Computed values

Crystal  Symmetry  Functional  Result
cesium vanadium fluoride CsVF<sub>3</sub>  P6<sub>3</sub>mc, #186  r²SCAN+U  bulk modulus B<sub>0</sub> 50 GPa
Mg-Mn-Ga compound Mg<sub>4</sub>Mn<sub>3</sub>Ga<sub>3</sub>  P6<sub>3</sub>/mmc, #194  r²SCAN  formation energy from the elements -0.2 eV/atom